At the PBE level, PbCd2S2Se [P3m1] shows a CBM effective mass of 0.27 m₀.
At the PBE level, NiCu [Pm-3m] (remark: doubtful: it includes the strain energy of another functional's geometry) shows an energy per atom referenced to the CuPt-type structure of 74.98 meV atom⁻¹.
At the LDA level, ZrTiSi4 [C2/m] (-0.5% biaxial strain in the (010) plane) shows a density of states within about 0.4 eV of the Fermi energy of 0.315 states/eV per atom.
According to PBEsol, MgZrRuGa [F-43m] has a ΔH_f of -0.32 eV per atom.
At the r2SCAN+D3(BJ) level, ordered AuCl0.5Br0.5 [P4/mmm] shows an atomic volume of 20.7 Å³ per atom.
At the PET-OMat-S+D3(BJ) (machine-learned potential) level, GaVC2 [P63mc] (remark: without LO-TO splitting) shows an ω_max(Γ) of 855 cm⁻¹.
According to rev-vdW-DF2, HgPNI2 [Amm2] has an atomic volume of 31.9 Å³ per atom.
At the PBEsol level, In3Cu5O4 [Cm] (-2% equibiaxial strain in (010)) shows a unit-cell edge length a of 5.790 Å, a b-axis lattice constant of 6.346 Å, a lattice parameter c of 10.04 Å, a ρ_calc of 6.541 g/cm^3, an average nearest-neighbor distance of 1.913 Å and a shortest O nearest-neighbour distance of 1.777 Å.